First-principles data

## Zn3Ga2Se6 (space group R3, No. 146)
r2SCAN results
mean electron effective mass: 0.18 electron masses

## C22H18N4O6S2 (space group P2_1/c, No. 14)
rVV10 results
remark: doubtful
mean electron effective mass: 5.26 electron masses

## Be2Mg3Se2Te3 (space group R3m, No. 160), +2% (0001) biaxial strain
PBEsol results
mean electron effective mass: 0.22 electron masses

## fergusonite LaNbO4, shear strain of +1.5% between the [100] and [010] directions
PBEsol results
remark: doubtful
mean electron effective mass: 1.22 electron masses